{"compound": "SiMe2(NMe2)2 adsorbed on bare θ-TaN(0001), ending in Ta", "system": "coverage 1.12 × 10¹⁴ cm⁻², molecular state", "method": "vdW-DF2", "remark": "the surface is metastable, as it has a lower form; at best metastable, as a reacted form is lower in r2SCAN+rVV10", "shortest bond from adsorbate N to surface Ta [Å]": 2.67}